{"formula": "Fe6IrSi", "sg": "R-3m", "xc": "PET-OMat-S (machine-learned potential)", "remark": "without LO-TO splitting", "top zone-centre optical mode [cm⁻¹]": 312}